First-principles data

[PBEsol] MoIrO6 in P4/mnc, No. 128, Pt_{Ir}, 1 out of 4: a-axis lattice constant = 5.315 angstrom, c-axis length = 7.521 angstrom, ⟨d⟩ from the doped site to its 6 NNs = 1.914 angstrom, volume change per atom = 0.369 %
[r2SCAN] Cs2KInCl6 in Fm-3m, No. 225, Cd_{In}, 1 out of 4: a-axis lattice constant = 10.98 angstrom, ⟨d⟩ from the doped site to its 6 NNs = 2.564 angstrom, volume change per atom = 0.218 %
[r2SCAN] half-Heusler LuPtSb, Co_{Pt}, 1 out of 8: a-axis lattice constant = 6.461 angstrom, ⟨d⟩ from the doped site to its 8 NNs = 2.715 angstrom, volume change per atom = -1.441 %
[r2SCAN+rVV10] Mo4Se3Te5 in Pm: a-axis lattice constant = 5.978 angstrom, b-axis length = 3.454 angstrom, c-axis length = 13.83 angstrom
[r2SCAN] BaLaNiBiO6 in Cm, No. 8: a-axis lattice constant = 9.907 angstrom, b-axis length = 5.755 angstrom, c-axis length = 5.830 angstrom
[r2SCAN+D3(BJ)] ordered RuCl2.5Br0.5 in Amm2, No. 38: a-axis lattice constant = 10.58 angstrom, b-axis length = 11.30 angstrom, c-axis length = 12.42 angstrom
[r2SCAN] In2Ge2O7 in Fd-3m, Y substituting for In, 1 in 8: a-axis lattice constant = 9.763 angstrom, ⟨d⟩ from the doped site to its 2 NNs = 2.224 angstrom, volume change per atom = 0.762 %
[r2SCAN] AgAlSSe in I2_12_12_1, No. 24, Hg_{Al}, 1 out of 8: a-axis lattice constant = 5.764 angstrom, b-axis length = 5.944 angstrom, c-axis length = 10.85 angstrom, ⟨d⟩ from the doped site to its 4 NNs = 2.582 angstrom, volume change per atom = 1.789 %
[r2SCAN] HgGaAlS3Se in P1, No. 1: a-axis lattice constant = 5.626 angstrom, b-axis length = 5.681 angstrom, c-axis length = 6.475 angstrom, D_calc = 4.745 g/cm³, avg. NN distance r_NN = 2.328 angstrom, mean separation ⟨d⟩ between mercury and its 4 closest neighbors = 2.597 angstrom
[HSE06+D3] ZrWMoS6 in Cm, No. 8: a-axis lattice constant = 12.59 angstrom, b-axis length = 3.262 angstrom, c-axis length = 9.787 angstrom, D_calc = 5.395 g/cm³, avg. NN distance r_NN = 2.409 angstrom, lattice parameter β (conventional cell) = 120.4 degrees
[HSE06] ordered Ga0.2Al0.8P0.8As0.2 in Cm, No. 8: a-axis lattice constant = 12.92 angstrom, b-axis length = 3.896 angstrom, c-axis length = 9.542 angstrom, D_calc = 2.991 g/cm³, avg. NN distance r_NN = 2.375 angstrom, lattice parameter β (conventional cell) = 119.5 degrees
[r2SCAN] BaAgF5 in P-1, No. 2: a-axis lattice constant = 4.356 angstrom, b-axis length = 6.838 angstrom, c-axis length = 7.679 angstrom, D_calc = 5.130 g/cm³, avg. NN distance r_NN = 2.114 angstrom, closest atom–atom distance = 1.915 angstrom
[r2SCAN] Hf6InN in R-3, No. 148, As_{N}, 1 out of 4: a-axis lattice constant = 8.530 angstrom, c-axis length = 7.741 angstrom, ⟨d⟩ from the doped site to its 6 NNs = 2.522 angstrom, volume change per atom = 3.461 %
[r2SCAN] RhBiS2 in R-3m, No. 166: a-axis lattice constant = 3.538 angstrom, c-axis length = 24.18 angstrom
[r2SCAN] CaAs2 in P21/m, Ge substituting for As (site 2 of 2), 1 in 16: a-axis lattice constant = 4.475 angstrom, b-axis length = 3.762 angstrom, c-axis length = 8.519 angstrom, ⟨d⟩ from the doped site to its 2 NNs = 2.506 angstrom, volume change per atom = -0.117 %
[r2SCAN] VRh2Ga in I4/mmm, No. 139: a-axis lattice constant = 3.967 angstrom, c-axis length = 6.902 angstrom